DFT results

When InAu2Pd in No. 123 is calculated with MGGAC, the computed energy gap is 0.00 eV.
When NiPdGe in No. 129 ((110) in-plane biaxial strain of +0.75%) is calculated with HSE12s, the density of electronic states g(E) within roughly 0.2 eV on either side of the Fermi level is 0.132 states/eV per atom, the E_strained − E_unstrained is 1.583 meV/atom and the ⟨σ∥⟩ (tension positive) is 2.482 GPa.
When PtV3Hf2 in No. 166 ([0001] axis strained by +1.5%, remaining dimensions unchanged) is calculated with HSE06 hybrid DFT, the density of electronic states g(E) within roughly 0.2 eV on either side of the Fermi level is 0.598 states/eV per atom, the E_strained − E_unstrained is 3.730 meV/atom and the σ (uniaxial, tension positive) is 4.910 GPa.
When Sb4AlN5 in R3m is calculated with HSE06 hybrid DFT, the enthalpy of formation is 0.42 eV atom⁻¹.
We ran GGA-PBEsol on Lu2Al2GaN5 in R-3m (-2.4% uniaxial strain along [1-100]) and found that its atomic volume is 10.4 Å³ per atom.
When AlGaNP in No. 31 is calculated with GGA-PBEsol, the atomic volume is 15.1 Å³ per atom.
When Rb2YScS4 in P-3m1 is calculated with WC, the computed energy gap is 1.95 eV.
We ran r2SCAN meta-GGA on InGaPAs in Pmm2 (-1.2% uniaxial strain along [001]) and found that its E_strained − E_unstrained is 0.828 meV/atom and its σ (uniaxial, tension positive) is -0.856 GPa.